Simulation summary

amorphous In-Ga-Zn oxide (In:Ga:Zn = 1:1:4), O atom (bonded to 2 In and 2 Zn; 3.57 Å from the defect) at interstitial H (charge +1; as a hydroxyl; nearest metals Zn at 2.5 Å, Zn at 2.5 Å, In at 2.6 Å, Zn at 2.7 Å and In at 2.7 Å) / HSE06 on r2SCAN geometries (remark: such values missed their lab check; a learned potential made the glass; includes a lasting rearrangement of the glass) / ¹⁷O quadrupolar coupling constant C_Q: -2.43 MHz